Compound; Space group; Case; Method; Remark; Result
amorphous InGaZnO4; -; "In atom (with a share of the trapped electrons; neighbours O at 2.12, 2.13, 2.21 and 2.27 Å; nearest metal In at 2.83 Å; 1.78 Å from the defect) at an O vacancy holding one H (charge -1; as H on metal; the missing O was bonded to 3 In and 1 Ga; nearest metals In at 1.6 Å, In at 1.8 Å, In at 2.2 Å, Zn at 3.5 Å and Ga at 3.6 Å)"; r2SCAN ΔSCF; "not checked against measurements; a learned potential made the glass; metals trap two of the electrons, and in HSE06 such forms are almost never as stable as charge +1; without the cell's charged background, about 0.2 eV higher per unit of positive charge"; In 3d BE shift vs. mean In BE of the defect-free film -0.09 eV
single Cu atom on freestanding monolayer h-BN with one N vacancy; -; -; HSE06+rVV10 on r2SCAN+rVV10 geometries; the same calculation in r2SCAN+rVV10 missed its lab check; "binding strength at the deepest site, measured from the isolated atom (positive if bound) 2.52 eV; ETS (through-sheet penetration, free atom = 0) -0.07 eV; ΔE_min (ref. adatom on pristine sheet) -2.27 eV; energy at the through-sheet saddle point with respect to an adatom on the defect-free sheet 0.19 eV"
Y:ZrO2 in the antipolar Pbca phase, 6.25 cation% Y, with compensating V_O on 1.56% of O sites; -; zero external stress, random alloy modelled by one Zr30Y2O63 SQS; r2SCAN+rVV10; -; "mean qB(Y) 2.23 e; mean qB(Zr) 2.69 e; mean qB(O) -1.35 e"
CHCHC* → CHC* + CH* on Rh(111) precovered with 4.0 N atoms/nm²; -; in-plane cell area 1.01 nm²; optB88-vdW//rev-vdW-DF2; not checked against measurements; energy of reaction with all species adsorbed separately 0.29 eV
amorphous HfO2 surface at a coverage of 6.7 OH per nm²; -; C atom (bonded to 3 H and C) of intact adsorbed acetic acid, surface concentration Γ = 0.84 nm⁻²; PBEsol ΔSCF on r2SCAN+rVV10 geometries; "its lab check passed, but had no case like this; one small patch, and a learned potential made the glass"; C 1s XPS binding energy referred to the vacuum level of the surface before adsorption and calibrated to a single measured peak 290.59 eV
gas-phase dissociation GeEt3Cl → GeEt3 + Cl; -; -; PBE0-D3(BJ)//ωB97X-D3(BJ); not checked against measurements; bond dissociation energy D_0 4.48 eV
aqueous-phase scission of the Si-C linkage by HF in the Si(OH)F2-CH3 cluster representing a low-κ SiCOH dielectric; -; 3 additional explicit water molecules, 1 M etchant, associative mechanism; LC-ωPBE-D3(BJ)/SMD//B3LYP-D4; "this method missed its lab check; the change with temperature is unreliable"; common logarithm of the transition-state theory (TST) rate per bond per second in 1 molar etchant at 80 °C -10.5
W (110), bare; -; "reaction HfCl4 → HfCl3* + Cl* at a full inhibitor layer of iodoethane (bound by EtI → C2H4* + I* + ½ H2; 2.7 per nm²), A = 1.48 nm² per cell"; rev-vdW-DF2//r2SCAN+rVV10; "not checked against measurements; the inhibitors move aside, over an unknown barrier"; reaction energy before product desorption, relative to the separated reactants -0.09 eV
dried amorphous SiO2, with strained, exposed Si and 1.4 free OH per nm²; -; "C atom (in C4H10O3P; bonded to 2 H, C and P) of reacted BuPO3H2 (split into C4H10O3P (on Si) and H (on O)), coverage 0.69 per nm²"; HSE06 ΔSCF on r2SCAN+rVV10 geometries; "not checked against measurements; one small patch, and a learned potential made the glass; the surface is metastable, as it has a lower form; other products may be lower"; core-level C 1s binding-energy shift (relative to C bonded to 2 H, C and P in gaseous BuPO3H2) 0.26 eV
amorphous In-Zn mixed oxide with a molar In-to-Zn ratio of 2:1; -; O atom (neighbours Zn at 2.00 Å (which has 4 O), Zn at 2.01 Å (4 O), In at 2.15 Å (6 O), Zn at 2.20 Å (5 O)), melt-quench model no. 2, without defects; r2SCAN ΔSCF; "not checked against measurements; a learned potential made the glass"; O 1s BE shift vs. mean O BE of the defect-free film -0.05 eV
bare Pt(111); -; one impact of a neutral 6.8 eV Xe atom, incident at 30° from the normal, on a line that passes 1.73 Å from Pt at the top and 1.21 Å from Pt at the top, slab at 0 K, depths below the host's highest atom, negative above it; r2SCAN molecular dynamics; one trajectory, not a mean; "ΔE_pot at 119.4 fs 3.68 eV; ΔE_pot at 161.4 fs 2.59 eV; ΔE_pot at 197.4 fs 2.34 eV; ΔE_pot at 233.4 fs 2.85 eV; ΔE_pot at 305.4 fs 2.24 eV; ΔE_pot at 341.4 fs 1.53 eV"
C at the coincidence interface of Ru(0001) with N-terminated wurtzite AlN(000-1); -; one solute atom per 0.76 nm², matched at 4:3 surface cells, rotated by 30°, AlN strained by 0.5% and 0.5%; r²SCAN; "this method missed its lab check; an idealized interface, with no sites tried inside the AlN; includes a transfer of charge that parted faces wouldn't have"; "solute-induced change in the work of separation per solute atom in the Rice-Wang model, solute on the AlN side after fracture (negative = embrittling) -1.78 eV; solute effect on work of separation, ΔW_sep per unit area, solute on the AlN cleavage surface -0.38 J/m²"
amorphous Ga2O3; -; Ga atom (bonded to 4 O at 1.86 to 1.88 Å), melt-quench model no. 1, without defects; HSE06 on r2SCAN geometries; "such values missed their lab check; a learned potential made the glass"; ⁷¹Ga C_Q 19.5 MHz
reaction of adsorbed Si3H8 with adsorbed Cl to give adsorbed SiH3SiH2SiH2 and adsorbed HCl on Ni-terminated δ-Ni2Si(100), indexed with b < a < c; -; -; RPBE//rev-vdW-DF2; "an adsorbate has partly split; only an estimate, as no saddle converged"; ΔE‡ from the separately adsorbed reactants 1.32 eV
4H-SiC; P63mc; Cl on C's site next to a vacancy of C, in its lowest form at each charge; DD-r2SCAN; "its two charges lie on unlike sites or axes; not checked against measurements"; "(3+/2+) level relative to the valence band maximum 1.11 eV; pressure coefficient of the (+3/+2) transition level relative to the valence band maximum -7 meV/GPa; pressure coefficient of EC − ε(+3/+2) 10 meV/GPa"
NH2/NH3-terminated AlN(0001) (3:1, one adsorbate on each top Al atom); -; "F atom (no bond to the surface; accepting 3 H bonds from N) of reacted XeF2 (split into Xe (with no bond to the surface), F (with no bond to the surface) and F (on Al)), surface concentration Γ = 1.00 nm⁻²"; r2SCAN ΔSCF on r2SCAN+rVV10 geometries; "its lab check passed, but had no case like this; the slab has an unscreened polarization field; the slab's own field lowers the top's lines by roughly 0.55 eV against the substrate's; other products may be lower"; F 1s XPS binding energy referred to the vacuum level of the surface before adsorption and calibrated to a single measured peak 686.17 eV
Ca and Ta co-doped wurtzite AlN (16.7% and 8.33% of cation sites, respectively); -; zero stress, one Al36Ca8Ta4N48 SQS supercell, coherent switching path through the planar layered-hexagonal structure; GGA-PBEsol; "the same calculation in r2SCAN+rVV10 missed its lab check; real films switch at far lower fields"; "intrinsic coercive field for forward switching, from the steepest slope of the energy path 20.8 MV/cm; intrinsic switching field from the maximum slope of the energy path, backward 18.5 MV/cm"
V_O near the a-HfO2/a-InGaZn4O7 interface; -; 0.2 Å into the amorphous HfO2 from interface 1, total charge +2, reaction: H in the O vacancy + H on a nearby anion → the vacancy + H2; r²SCAN; "one path at one site in one model; not checked against measurements"; "forward barrier height 0.93 eV; barrier height for the reverse reaction 1.17 eV; ΔE_rxn -0.24 eV"
aqueous-phase reaction C5H11NO2S = C5H10NO2S⁻ + H⁺; -; ligand, in any protonation state: L-methioninate; LC-ωPBE-D3(BJ)/SMD//B3LYP-D4 with no outer waters and a literature proton hydration energy; "the same calculation in ωB97M-V/SMD missed its lab check; the method's mean absolute error on like measurements is 3.8 log units"; acid dissociation exponent at 25 °C 12.6
4-layer stack of H-MoTe2 in AbA BcB AbA BcB stacking; -; registry given bottom first, anions in caps, symmetric dual-gate FET doping, electronic T = 300 K, frozen ions; rev-vdW-DF2 with spin-orbit coupling; not checked against measurements; "carrier fraction in layer 3 (counted from the bottom) at 1×10¹³ cm⁻² electron doping 0.38; carrier fraction in layer 4 (counted from the bottom) at 1×10¹³ cm⁻² electron doping 0.15; carrier fraction in layer 1 (counted from the bottom) at 3×10¹³ cm⁻² electron doping 0.24; carrier fraction in layer 2 (counted from the bottom) at 3×10¹³ cm⁻² electron doping 0.25; carrier fraction in layer 3 (counted from the bottom) at 3×10¹³ cm⁻² electron doping 0.32; carrier fraction in layer 4 (counted from the bottom) at 3×10¹³ cm⁻² electron doping 0.18"
amorphous Ga-Zn mixed oxide with a molar Ga-to-Zn ratio of 2:1; -; "Zn atom (bonded to 4 O; to 5 O without the defect; 2.57 Å from the defect) at an O vacancy (charge +2; the missing O was bonded to 2 Ga and 2 Zn; nearest metals Ga at 1.8 Å, Zn at 2.3 Å, Zn at 2.6 Å, Ga at 2.6 Å and Zn at 3.0 Å)"; r²SCAN; "not checked against measurements; a learned potential made the glass; includes a lasting rearrangement of the glass; without the cell's charged background, about 0.2 eV higher per unit of positive charge; with the core hole its sign may differ"; "Zn 1s BE shift (initial state only) vs. mean Zn BE of the defect-free film -0.06 eV; initial-state zinc 1s core-electron binding energy minus that of the same atom without the defect 0.37 eV"
AlSb; F-43m, No. 216; Ga substituting for Al at an intrinsic stacking fault (ISF) on (111), defect charge 0, its bulk site taken as zero; r2SCAN (VASP); not checked against measurements; "relative energy of the site with local hexagonal stacking 0.5 Å from the fault midplane on the cation-face side 0.009 eV; segregation energy E_seg (negative if favourable) in locally hexagonal stacking, 3.1 Å from the fault centre on the anion-face side 0.004 eV; relative energy of the site with local cubic stacking 4.0 Å from the fault midplane on the cation-face side 0.005 eV; relative energy of the site with local cubic stacking 11.2 Å from the fault midplane on the cation-face side 0.000 eV"
gas-phase dissociative ionization e⁻ + Si(OMe)(OEt) → Si(OMe)⁺ + OEt + 2 e⁻; -; -; ωB97M-V//ωB97X-D3(BJ); "not checked against measurements; a structure keeps a stray imaginary mode"; thermodynamic threshold energy at 0 K 10.80 eV
adsorbed layer of CN on Si-terminated CoSi2(111); -; in-plane cell area 1.12 nm²; rev-vdW-DF2; at best metastable in rev-vdW-DF2; "work function of the adsorbate-covered surface at 9.9 per nm² 7.76 eV; q_Bader per adsorbate (average, 9.9 nm⁻²) -0.81 e"
CH3NHCHCH2 on the (0001) surface of ruthenium; -; -; RPBE//rev-vdW-DF2; the same calculation in rev-vdW-DF2 missed its lab check; "adsorption energy E_ads (negative = bound) -0.72 eV; energy of formation from CH4(g), NH3(g) and H2(g) 3.31 eV"
Σ7 (21-30)[0001] symmetric tilt grain boundary in hcp Os; -; -; r²SCAN; not checked against measurements; "ideal work of separation referenced to relaxed pristine surfaces 6.17 J/m²; work of separation of the perfect crystal along the grain boundary planes 8.51 J/m²"
rutile (O2Ti); -; Fe dopant on a Ti site, charge +1, spin 3/2, about C2v symmetry, nucleus: Ti with 6 O at 1.92 to 2.02 Å, 2.94 Å from the atom with the most spin, mean of 2 alike; PBEsol on HSE06 geometries; "not checked against measurements; this charge is never the stable one; the ground state is unsure"; nuclear quadrupole coupling constant CQ of ⁴⁷Ti -16.6 MHz
H⁻ production by DEA to gas-phase RuHF with RuF as the neutral fragment; -; -; ωB97M-V//ωB97X-D3(BJ); "not checked against measurements; unsure, as CCSD(T) disagrees; a ground state's spin is unsure"; thermodynamic threshold energy at 0 K 1.79 eV
bare Si0.5Ge0.5(100), with buckled dimers (p(2×2)); -; "C atom (in C4H12NSi; bonded to 3 H and N; one of 2 alike) of reacted SiMe2(NMe2)2 (split into C4H12NSi (on Ge and Si) and C2H6N (on Si)), coverage 0.82 per nm²"; HSE06 ΔSCF on r2SCAN+rVV10 geometries; "its lab check passed, but had no case like this; one random arrangement of the alloy; other products may be lower"; C 1s XPS binding energy referred to the vacuum level of the surface before adsorption and calibrated to a single measured peak 290.95 eV
rupture of the Ge–H bond in GeH(GeH3)2-H (a cluster representing germanium) on reaction with HF2⁻ in aqueous medium; -; 1 further explicit water, etchant at 1 mol/L, direct path with no adduct; PBE0-D3(BJ)/SMD//B3LYP-D4; "this method missed its lab check; with so few waters the separated reactants lie too high, so the etchant seems too reactive"; "G_rel of the reactant complex (RC) at 25 °C, with the infinitely separated reactants set to zero 32.8 kJ mol⁻¹; Gibbs energy of activation Δ‡G from separated reactants (germanium–fluorine bond formation, germanium–hydrogen bond cleavage and hydrogen transfer, T = 25 °C) 133.9 kJ mol⁻¹; Gibbs free energy change from the separated reactants to the product complex at 25 °C 41.4 kJ mol⁻¹"
gaseous FeF(CO)3; -; name: tricarbonylfluoroiron; ωB97M-V//ωB97X-D3(BJ); a ground state's spin is unsure; "proportion of Fe 3d character in the vertically ionised molecular orbital 75 %; proportion of C 2p character in the vertically ionised molecular orbital 12 %; proportion of O 2p character in the vertically ionised molecular orbital 9 %; r.m.s. radius of the orbital that loses an electron on vertical ionisation 1.4 Å"
the reaction cyclo[CH(O)CH2CH2CHCHCH2CH2CH]* → cyclo[CCH2CH2CHCH(O)CH2CH2CH]* + H* on Ir(211); -; -; harmonic transition-state theory on r2SCAN+rVV10//rev-vdW-DF2; the same calculation in rev-vdW-DF2 missed its lab check on barriers; "log10 of the forward rate constant in s⁻¹ at 200 °C 13.0; log10 of the forward rate constant in s⁻¹ at 300 °C 13.1; log10 of the forward rate constant in s⁻¹ at 400 °C 13.1; 300 °C reverse rate constant per site at unit coverages, log10(k/s⁻¹) 4.9"